Relaxed structures from a DFT study of H2 adsorbed on Al/Sc-terminated Al3Sc(111) precovered with 16.4 Al per nm²

They can include metastable forms and reference structures, such as a clean host or a free molecule. Learned potentials proposed many of the starting structures, and made any amorphous part.

A slab (Al67H2Sc16), relaxed in rev-vdW-DF2 with the first 32 atoms held:
85
Lattice="11.5808 0 0 -5.7904 10.0292 0 0 0 27.5" pbc="T T F"
Sc 0 0 6
Al 2.895 0 6
Sc 5.79 0 6
Al 8.686 0 6
Al -1.448 2.507 6
Al 1.448 2.507 6
Al 4.343 2.507 6
Al 7.238 2.507 6
Sc -2.895 5.015 6
Al 0 5.015 6
Sc 2.895 5.015 6
Al 5.79 5.015 6
Al -4.343 7.522 6
Al -1.448 7.522 6
Al 1.448 7.522 6
Al 4.343 7.522 6
Al 1.448 0.836 8.364
Al 4.343 0.836 8.364
Al 7.238 0.836 8.364
Al 10.133 0.836 8.364
Sc 0 3.343 8.364
Al 2.895 3.343 8.364
Sc 5.79 3.343 8.364
Al 8.686 3.343 8.364
Al -1.448 5.85 8.364
Al 1.448 5.85 8.364
Al 4.343 5.85 8.364
Al 7.238 5.85 8.364
Sc -2.895 8.358 8.364
Al 0 8.358 8.364
Sc 2.895 8.358 8.364
Al 5.79 8.358 8.364
Sc 2.885 1.684 10.747
Al 5.787 1.68 10.72
Sc 8.677 1.665 10.747
Al 1.431 4.18 10.733
Al 4.345 4.186 10.693
Al 2.885 6.709 10.722
Sc 5.783 6.684 10.737
Al -1.482 9.187 10.725
Al 1.439 9.188 10.721
Al 4.351 9.205 10.745
Al -0.006 1.667 10.75
Al -1.462 4.191 10.754
Al 7.243 4.177 10.768
Al -2.899 6.668 10.751
Sc 0.001 6.691 10.783
Al -4.358 9.204 10.76
Al -1.442 2.509 13.048
Sc 2.944 5.045 13.005
Sc -0.051 10.013 13.005
Al 8.624 0 13.122
Al 4.369 2.525 13.056
Al 5.797 4.995 13.129
Al -4.346 7.535 13.087
Al 4.332 7.558 13.12
Sc -0.004 0.009 13.186
Al 2.889 0.015 13.174
Al 1.459 2.54 13.206
Al 7.231 2.472 13.244
Sc -2.894 5.012 13.211
Al 0.054 5.003 13.161
Al -1.468 7.514 13.155
Al 1.441 7.529 13.298
Al -0.344 3.272 15.378
Al 4.233 3.86 15.438
Al 4.552 1.216 15.464
Al -3.053 6.999 15.5
Al 6.072 8.116 15.53
Al 7.076 0.197 15.558
Al 9.171 1.813 15.617
Al 3.917 6.494 15.587
Al -0.889 8.606 15.582
Al 3.726 9.179 15.555
Al 1.731 4.916 15.654
Al -0.705 5.928 15.705
Al 6.429 5.448 15.79
Al 2.064 2.276 15.946
Al -3.393 9.667 15.923
Al 6.732 2.81 15.99
Al 1.507 7.566 16.179
Al -0.046 0.656 16.435
Al 8.838 4.442 16.47
H 0.144 4.137 18.943
H 0.474 3.907 19.578

A slab (Al67H2Sc16), relaxed in rev-vdW-DF2 with the first 32 atoms held:
85
Lattice="11.5808 0 0 -5.7904 10.0292 0 0 0 27.5" pbc="T T F"
Sc 0 0 6
Al 2.895 0 6
Sc 5.79 0 6
Al 8.686 0 6
Al -1.448 2.507 6
Al 1.448 2.507 6
Al 4.343 2.507 6
Al 7.238 2.507 6
Sc -2.895 5.015 6
Al 0 5.015 6
Sc 2.895 5.015 6
Al 5.79 5.015 6
Al -4.343 7.522 6
Al -1.448 7.522 6
Al 1.448 7.522 6
Al 4.343 7.522 6
Al 1.448 0.836 8.364
Al 4.343 0.836 8.364
Al 7.238 0.836 8.364
Al 10.133 0.836 8.364
Sc 0 3.343 8.364
Al 2.895 3.343 8.364
Sc 5.79 3.343 8.364
Al 8.686 3.343 8.364
Al -1.448 5.85 8.364
Al 1.448 5.85 8.364
Al 4.343 5.85 8.364
Al 7.238 5.85 8.364
Sc -2.895 8.358 8.364
Al 0 8.358 8.364
Sc 2.895 8.358 8.364
Al 5.79 8.358 8.364
Sc 2.885 1.684 10.747
Al 5.787 1.68 10.72
Sc 8.677 1.665 10.747
Al 1.431 4.18 10.734
Al 4.344 4.186 10.693
Al 2.885 6.709 10.722
Sc 5.783 6.684 10.737
Al -1.482 9.187 10.725
Al 1.439 9.188 10.721
Al 4.35 9.205 10.745
Al -0.006 1.667 10.75
Al -1.462 4.191 10.754
Al 7.243 4.177 10.768
Al -2.899 6.668 10.751
Sc 0.001 6.691 10.783
Al -4.357 9.204 10.759
Al -1.442 2.509 13.047
Sc 2.944 5.045 13.006
Sc -0.051 10.013 13.005
Al 8.624 0 13.122
Al 4.369 2.525 13.056
Al 5.797 4.995 13.129
Al -4.346 7.535 13.087
Al 4.332 7.558 13.12
Sc -0.005 0.008 13.185
Al 2.889 0.015 13.174
Al 1.459 2.54 13.206
Al 7.231 2.472 13.243
Sc -2.894 5.012 13.211
Al 0.054 5.003 13.161
Al -1.468 7.514 13.155
Al 1.441 7.53 13.298
Al -0.345 3.273 15.377
Al 4.233 3.861 15.439
Al 4.552 1.217 15.464
Al -3.054 7 15.5
Al 6.072 8.116 15.529
Al 7.076 0.198 15.558
Al 9.171 1.814 15.617
Al 3.916 6.495 15.587
Al -0.89 8.607 15.582
Al 3.726 9.18 15.555
Al 1.731 4.917 15.657
Al -0.706 5.929 15.704
Al 6.428 5.449 15.79
Al 2.064 2.277 15.947
Al -3.393 9.668 15.922
Al 6.731 2.811 15.989
Al 1.507 7.567 16.179
Al -0.046 0.657 16.432
Al 8.837 4.443 16.469
H 0.029 4.066 18.925
H 0.347 3.81 19.557

A slab (Al67H2Sc16), relaxed in rev-vdW-DF2 with the first 32 atoms held:
85
Lattice="11.5808 0 0 -5.7904 10.0292 0 0 0 27.5" pbc="T T F"
Sc 0 0 6
Al 2.895 0 6
Sc 5.79 0 6
Al 8.686 0 6
Al -1.448 2.507 6
Al 1.448 2.507 6
Al 4.343 2.507 6
Al 7.238 2.507 6
Sc -2.895 5.015 6
Al 0 5.015 6
Sc 2.895 5.015 6
Al 5.79 5.015 6
Al -4.343 7.522 6
Al -1.448 7.522 6
Al 1.448 7.522 6
Al 4.343 7.522 6
Al 1.448 0.836 8.364
Al 4.343 0.836 8.364
Al 7.238 0.836 8.364
Al 10.133 0.836 8.364
Sc 0 3.343 8.364
Al 2.895 3.343 8.364
Sc 5.79 3.343 8.364
Al 8.686 3.343 8.364
Al -1.448 5.85 8.364
Al 1.448 5.85 8.364
Al 4.343 5.85 8.364
Al 7.238 5.85 8.364
Sc -2.895 8.358 8.364
Al 0 8.358 8.364
Sc 2.895 8.358 8.364
Al 5.79 8.358 8.364
Sc 2.885 1.684 10.746
Al 5.787 1.681 10.719
Sc 8.677 1.665 10.747
Al 1.431 4.18 10.734
Al 4.344 4.186 10.693
Al 2.885 6.708 10.723
Sc 5.783 6.684 10.737
Al -1.482 9.186 10.724
Al 1.439 9.188 10.72
Al 4.351 9.205 10.746
Al -0.006 1.666 10.75
Al -1.462 4.191 10.754
Al 7.243 4.176 10.768
Al -2.899 6.668 10.752
Sc 0.001 6.691 10.783
Al -4.358 9.204 10.76
Al -1.439 2.51 13.047
Sc 2.944 5.045 13.007
Sc -0.051 10.012 13.005
Al 8.625 0 13.122
Al 4.369 2.524 13.053
Al 5.797 4.995 13.127
Al -4.346 7.535 13.088
Al 4.332 7.558 13.121
Sc -0.004 0.009 13.187
Al 2.889 0.015 13.171
Al 1.461 2.54 13.209
Al 7.232 2.471 13.246
Al 0.054 5.003 13.164
Sc 8.686 5.011 13.211
Al -1.467 7.514 13.155
Al 1.441 7.53 13.298
Al -0.34 3.272 15.38
Al 4.238 3.86 15.431
Al 4.555 1.216 15.462
Al -3.048 6.998 15.5
Al 6.076 8.115 15.532
Al 7.079 0.197 15.558
Al 9.175 1.814 15.613
Al 3.922 6.493 15.588
Al -0.885 8.605 15.58
Al 3.729 9.179 15.556
Al 1.737 4.914 15.665
Al -0.7 5.927 15.715
Al 6.435 5.446 15.783
Al -3.39 9.667 15.917
Al 2.068 2.276 15.952
Al 6.735 2.809 15.994
Al 1.512 7.566 16.177
Al -0.043 0.656 16.437
Al 8.842 4.441 16.476
H 4.532 3.478 18.877
H 4.959 3.298 19.47

A slab (Al67H2Sc16), relaxed in rev-vdW-DF2 with the first 32 atoms held:
85
Lattice="11.5808 0 0 -5.7904 10.0292 0 0 0 27.5" pbc="T T F"
Sc 0 0 6
Al 2.895 0 6
Sc 5.79 0 6
Al 8.686 0 6
Al -1.448 2.507 6
Al 1.448 2.507 6
Al 4.343 2.507 6
Al 7.238 2.507 6
Sc -2.895 5.015 6
Al 0 5.015 6
Sc 2.895 5.015 6
Al 5.79 5.015 6
Al -4.343 7.522 6
Al -1.448 7.522 6
Al 1.448 7.522 6
Al 4.343 7.522 6
Al 1.448 0.836 8.364
Al 4.343 0.836 8.364
Al 7.238 0.836 8.364
Al 10.133 0.836 8.364
Sc 0 3.343 8.364
Al 2.895 3.343 8.364
Sc 5.79 3.343 8.364
Al 8.686 3.343 8.364
Al -1.448 5.85 8.364
Al 1.448 5.85 8.364
Al 4.343 5.85 8.364
Al 7.238 5.85 8.364
Sc -2.895 8.358 8.364
Al 0 8.358 8.364
Sc 2.895 8.358 8.364
Al 5.79 8.358 8.364
Sc 2.885 1.684 10.747
Al 5.787 1.68 10.72
Sc 8.677 1.665 10.747
Al 1.431 4.18 10.734
Al 4.344 4.186 10.693
Al 2.885 6.709 10.722
Sc 5.783 6.684 10.737
Al -1.482 9.187 10.725
Al 1.439 9.188 10.72
Al 4.351 9.205 10.745
Al -0.006 1.667 10.75
Al -1.462 4.191 10.754
Al 7.243 4.177 10.768
Al -2.899 6.668 10.752
Sc 0.001 6.691 10.783
Al -4.357 9.203 10.759
Al -1.442 2.509 13.048
Sc 2.944 5.045 13.006
Sc -0.051 10.013 13.005
Al 8.624 0 13.121
Al 4.369 2.525 13.056
Al 5.797 4.995 13.129
Al -4.346 7.535 13.087
Al 4.332 7.558 13.12
Sc -0.004 0.008 13.185
Al 2.889 0.015 13.175
Al 1.459 2.54 13.205
Al 7.231 2.472 13.243
Sc -2.894 5.012 13.212
Al 0.054 5.003 13.162
Al -1.467 7.514 13.155
Al 1.441 7.53 13.298
Al -0.343 3.274 15.377
Al 4.235 3.861 15.438
Al 4.553 1.217 15.464
Al -3.052 7.001 15.5
Al 6.074 8.117 15.529
Al 7.078 0.199 15.557
Al 9.173 1.815 15.619
Al 3.918 6.495 15.588
Al -0.888 8.607 15.582
Al 3.727 9.181 15.554
Al 1.733 4.917 15.658
Al -0.704 5.929 15.707
Al 6.43 5.449 15.789
Al 2.065 2.277 15.945
Al -3.39 9.668 15.926
Al 6.733 2.812 15.989
Al 1.509 7.568 16.178
Al -0.045 0.657 16.433
Al 8.838 4.444 16.471
H 0.039 4.047 18.954
H 0.373 3.797 19.58
